Simulation summary

| Formula | Method | Remark | Activation barrier relative to the adsorbed reactant [eV] | Apparent activation energy relative to the gas-phase reactant [eV] |
|---|---|---|---|---|
| surface reaction CHCCHO_ads → CHCCO_ads + H_ads on single-crystal Rh(100) | rev-vdW-DF2 | this method missed its lab check | 0.86 | -3.20 |